Computed values

Q: What does r2SCAN meta-GGA give for V_P⁰ in ThCr2Si2-type LaCo2P2 (I4/mmm, No. 139) (25-atom simulation cell) (remark: doubtful: the run may have ended in a false, metastable or unconverged electronic or spin state)?
A: The DOS within ~0.4 eV of E_F is 0.675 states/eV per atom, the degree of spin polarisation around E_F is 14.05 %, the total spin moment per cell is 1.284 Bohr magnetons and the largest local spin magnetic moment μ_spin is 0.386 Bohr magnetons.

Task: estimate the DFT (PBEsol) result for V_Nb⁰ in C11b NbSi2 (27-atom simulation cell).
Answer: DOS within ~0.4 eV of E_F 0.450 states/eV per atom

Q: What does DFT (PBEsol) give for CoNi2Si6 (P-3m1, No. 164)?
A: The DOS within ~0.4 eV of E_F is 0.196 states/eV per atom.

Task: estimate the r2SCAN meta-GGA result for V_W⁰ (site 1 of 4) in W2MoN3 (P3m1, No. 156) (48-atom simulation cell).
Answer: DOS within ~0.4 eV of E_F 0.586 states/eV per atom

Q: What does DFT (PBEsol) give for V_Si⁰ in CoNi3Si8 (Pm-3m, No. 221) (24-atom simulation cell)?
A: The DOS within ~0.4 eV of E_F is 0.260 states/eV per atom.

Task: estimate the DFT (PBE) result for Ru_Nb in TaNb2N3 (P-6m2, No. 187) (substitution level 1/8).
Answer: DOS within ~0.4 eV of E_F 0.203 states/eV per atom

Task: estimate the DFT-LDA result for TiTaW2Mo4 (R-3m, No. 166).
Answer: DOS within ~0.4 eV of E_F 0.588 states/eV per atom

Task: estimate the GFN1-xTB (tight binding) result for Ga_Ge (next to 2 Ge and 2 Si) in Ge2Si4C (Cm, No. 8) (25% Ga-doped).
Answer: DOS within ~0.4 eV of E_F 0.170 states/eV per atom